At the r2SCAN+U level, TlBi₂CrO₆ (space group R3, No. 146) shows a magnetisation μ_0M of 0.25 T.